Calculated properties

- Hf4Ru3Ir (I4/mmm), (100) surface, 4.6 Å film: hybrid DFT (HSE06) theoretical band gap 0.00 eV
- (110) BaCd surface (Pm3̄m, No. 221), t_film = 8.8 Å: DFT (LDA) density of states within about 0.2 eV of the Fermi level 1.009 states/eV per atom
- Zr4SnC2Se (P-6m2), (11-20) surface, 8.5 Å film: DFT (r2SCAN) theoretical band gap 0.00 eV
- (100) MgZn₂Se₂Te surface (Imm2, No. 44), t_film = 4.1 Å: DFT (r2SCAN) surface energy 0.30 J/m²
- TiVO₃ (R3c, No. 161): DFT (LDA) (remark: not the ground state) largest spin moment on one atom 1.559 μB
- TiIr (Cmcm): DFT-PBEsol energy of formation -0.86 eV per atom
- W₂FeB₂ (P4/mbm, No. 127), selenium-on-boron substitution, substituted fraction x = 1/12: DFT (LDA) density of states within about 0.4 eV of the Fermi level 0.644 states/eV per atom, spin polarisation near the Fermi level -28.51 %, net spin moment of the cell 7.35 μB, largest spin moment on one atom 1.390 μB
- B2 VRu (Pm3̄m, No. 221), calcium-on-vanadium substitution, substituted fraction x = 1/16: DFT (r2SCAN) substitution energy 1.55 eV
- Ca2Ag5Zn2 (P4/mmm), neutral Ag vacancy (next to 2 Zn), 36-atom cell: DFT-PBEsol density of states within about 0.4 eV of the Fermi level 0.396 states/eV per atom
- Zr₂CoZn (P4/mmm, No. 123), magnesium-on-zinc substitution, substituted fraction x = 1/8: DFT-PBEsol substitution energy 1.02 eV
- LaNiRhSn2 (P4/nmm), (100) surface, 8.8 Å film: DFT-PBEsol density of states within about 0.2 eV of the Fermi level 0.722 states/eV per atom
- Y3Au5 (P-62m), (10-10) surface, 6.3 Å film: DFT-PBEsol surface energy 1.34 J/m²
- half-Heusler TiIrAs (F4̄3m, No. 216): DFT (r2SCAN) shear modulus (Hill average) 69.69 GPa, Young's modulus (Hill average) 185.8 GPa, elastic constant C11 255.0 GPa, elastic constant C12 150.9 GPa, elastic constant C44 84.73 GPa, Poisson's ratio (Hill average) 0.333
- CsRbHgTe (F4̄3m, No. 216), antimony-on-tellurium substitution, substituted fraction x = 1/8: TASK net spin moment of the cell 1 μB
- Ba₃Sr₂Sb₃ (P6₃/mcm, No. 193): optB88-vdW density of states within about 0.4 eV of the Fermi level 0.382 states/eV per atom
- LaZn5Ga2 (Immm), (010) surface, 14.1 Å film: HSE12s work function 4.08 eV
- Bi₂Sb₂SeTe₅ (P2/m, No. 10): HLE16 hole mass (harmonic mean over directions) 0.202 m_e, median energy of the optical transitions 2.211 eV
- copper(I) tetracyanoborate (P4̄3m, No. 215), zirconium-on-copper substitution, substituted fraction x = 1/4: RS-DDH (remark: doubtful: the run may have ended in a false, metastable or unconverged electronic or spin state) theoretical gap between filled and empty levels 0.000 eV
- CaHf₄Zn₅ (P4/mmm, No. 123): r2SCAN-L (remark: doubtful: it includes the strain energy of another functional's geometry) energy of formation -0.19 eV per atom
- (110) ZrAuGa surface (Pnma, No. 62), t_film = 3.4 Å: SevenNet-0 (machine-learned potential) surface energy 1.40 J/m²
- ZrHgS2 (C2/c), (100) surface, 6.2 Å film: rMGGAC theoretical band gap 1.04 eV
- Be4SeO7 (R3): DFT (r2SCAN) (remark: doubtful) hole mass (harmonic mean over directions) 2.325 m_e
- (110) Zr₃Ga₅ surface (Cmcm, No. 63), t_film = 11.0 Å: DFT-PBEsol work function 4.25 eV
- Sn4GeS4Se6 (P3m1), neutral S vacancy (site 1 of 4), 45-atom cell: r2SCAN+D3(BJ) mean outward shift of the defect site's first shell of neighbours 0.354 Å, largest shift of a host atom 1.184 Å
- Y₂Ir₄RhB₄ (Fmmm, No. 69), neutral missing yttrium atom, periodic cell with 33 atoms: DFT (r2SCAN) density of states within about 0.4 eV of the Fermi level 0.169 states/eV per atom
- NaHf₂ZrO₆ (Cm, No. 8): DFT-PBEsol volume 12.5 Å³ per atom
- (100) BaAu₂P₄ surface (Fddd, No. 70), t_film = 4.9 Å: hybrid DFT (HSE06) ionization potential 3.80 eV
- BaMg2AgGe (I4mm): vdW-DF-cx density of states within about 0.4 eV of the Fermi level 0.445 states/eV per atom
- Mg₂TaPt₃ (P4/mmm, No. 123), cadmium-on-magnesium substitution, substituted fraction x = 1/8: WC density of states within about 0.4 eV of the Fermi level 0.429 states/eV per atom
- (112̄0) SrGeF surface (R3̄m, No. 166), t_film = 4.1 Å: hybrid DFT (HSE06) theoretical smallest direct gap 1.206 eV
- Ti₆CrMn₂Ir₃ (Cmmm, No. 65): HSEsol density of states within about 0.4 eV of the Fermi level 0.339 states/eV per atom
- InGa4PAs4 (Imm2), (010) surface, 8.1 Å film: PET-MAD-S 1.6 (machine-learned potential) surface energy 0.65 J/m²